Calculated properties

cubic cadmium telluride, (110)-oriented surface, 4.7-Å-thick slab / DFT (PBE) / electron affinity 3.46 eV [experiment: CdTe (F-43m): electron affinity 4.28 eV (p-type)]